Calculated properties

Within r2SCAN meta-GGA, Sc₂O₂Se (#62) is found to have a shear modulus G of 40 GPa and an elastic modulus (E) of 107 GPa. Within DFT (PBEsol), RuIr₂Al₂Si (#99) is found to have a shear modulus G of 88 GPa and an elastic modulus (E) of 237 GPa. Within r2SCAN meta-GGA, CoMnTe₂ (#164) is found to have a shear modulus G of 31 GPa and an elastic modulus (E) of 82 GPa. CeBN2 (R-3c) was studied in r2SCAN meta-GGA, where its shear modulus G equals 58 GPa and its elastic modulus (E) equals 154 GPa. Within r2SCAN meta-GGA, Ni₄Ga₄Sn (#129) is found to have a shear modulus G of 52 GPa and an elastic modulus (E) of 139 GPa. MnCoB8 (P2/m) was studied in r2SCAN meta-GGA, where its shear modulus G equals 208 GPa and its elastic modulus (E) equals 498 GPa. ZrNbNi₆ (#25) was studied in DFT (PBEsol), where its shear modulus G equals 79 GPa and its elastic modulus (E) equals 212 GPa. Pb₂Y₇Bi₆CdTe₂₄ (#160) was studied in r²SCAN+rVV10, where its shear modulus G equals 10 GPa and its elastic modulus (E) equals 27 GPa. HfNb₃C₃ (#214) was studied in r2SCAN meta-GGA, where its shear modulus G equals 136 GPa and its elastic modulus (E) equals 342 GPa. Within r²SCAN+rVV10, W₁₀Sb₃Se₁₇ (#6) is found to have a shear modulus G of 31 GPa and an elastic modulus (E) of 77 GPa. Within r²SCAN+U+rVV10, MnReSbO7 (P-3) is found to have a shear modulus G of 30 GPa and an elastic modulus (E) of 76 GPa. Within r2SCAN meta-GGA, Ba₂LaYPd₄ (#6) is found to have a shear modulus G of 17 GPa and an elastic modulus (E) of 46 GPa.